Calculated properties

HSE06 hybrid DFT run on substitutional C at the Si site near the interface between SiO2 and the polar faces of 4H-SiC, 0.9 Å into the amorphous SiO2 from interface 2, the C face, (000-1), of 4H-SiC against SiO2, at a site bonded to 1 C + 3 O, Fermi level at the VBM of 4H-SiC, against graphite and Si (remark: one site in one model; not checked against measurements) finished: formation energy, charge state 0 = 4.94 eV, formation energy, charge state -1 = 10.05 eV, formation energy, charge state -2 = 13.89 eV
optB88-vdW//rev-vdW-DF2 run on CH2CH2I adsorbed on Ru(0001) precovered with 9.8 CO per nm², 1.02 nm² cell (remark: the same calculation in rev-vdW-DF2 missed its lab check on clean surfaces; an adsorbed state may be short-lived) finished: E_form (ref. CH4(g), HI(g), H2(g)) = 1.14 eV